Computed values

[mBEEF] tetragonal AuMoV2 (No. 123): density of states within about 0.4 eV of the Fermi level = 1.063 states/eV per atom
[LDA] tetragonal Ir2NpSi2 (No. 129), Ir_Np^0 defect, supercell of 40 atoms (remark: not the ground state): density of states within about 0.4 eV of the Fermi level = 1.561 states/eV per atom, spin polarisation near the Fermi level = 68.10 %, net spin moment of the cell = 23.84 μB, largest spin moment on one atom = 3.377 μB
[EV93] triclinic NiPd4Pt (No. 1): density of states within about 0.4 eV of the Fermi level = 1.491 states/eV per atom, spin polarisation near the Fermi level = -41.70 %, largest spin moment on one atom = 1.006 μB
[r2SCAN] triclinic ordered TiNb4Ge1.5Si1.5 (No. 1): density of states within about 0.4 eV of the Fermi level = 0.621 states/eV per atom
[v2-sregTM] La2Cu3AuAs4 (P-4m2) (remark: doubtful): density of states within about 0.4 eV of the Fermi level = 0.217 states/eV per atom
[PBEsol] monoclinic ordered Ta0.875Nb0.125C (No. 10): density of states within about 0.4 eV of the Fermi level = 0.314 states/eV per atom
[HSE03] HfRhP (P31m), neutral P vacancy (next to 3 Hf and 6 Rh), 27-atom cell: density of states within about 0.4 eV of the Fermi level = 0.329 states/eV per atom
[HISS] Au7Ag3 (P-1): density of states within about 0.4 eV of the Fermi level = 0.205 states/eV per atom